Simulation summary

crystal; symmetry; system; method; remark; phonon-limited in-plane resistivity ρ_ab at room temperature [μΩ cm]; c-axis electron-phonon resistivity at room temperature [μΩ cm]; electron-phonon coupling constant λ; electron mean free path at room temperature [nm]
Mg4ZnSn; P4/mmm; -; r²SCAN; -; 9.888; 12.15; 0.264; 17.08
Ba4SnP; P4/mmm; -; GGA-PBEsol; doubtful; 82.48; 87.33; 0.250; 4.844
Zr3Cu4Ge2; P-62m; -; r²SCAN; doubtful; 81.70; 73.87; 0.295; 5.145
SrCu2Ga3; P6/mmm; using the SrPd2Ga3 cell parameters; GGA-PBEsol; -; 15.31; 11.96; 0.444; 9.550